First-principles data

| crystal | system | functional | remark | E(triplet) − E(quintet) [eV] |
|---|---|---|---|---|
| gaseous Nb(OEt) | name: ethoxoniobium | PBE0-D3(BJ)//ωB97X-D3(BJ) | the triplet is spin-contaminated, so the true gap may differ much | 0.51 |